DFT results

Q: What does r2SCAN give for Rh₅Zn₄Si in P4/mmm?
A: The a-axis lattice constant is 2.953 Å, the lattice constant c is 15.04 Å, the density ρ is 10.18 g/cc, the mean nearest-neighbour distance is 2.541 Å and the shortest interatomic distance is 2.499 Å.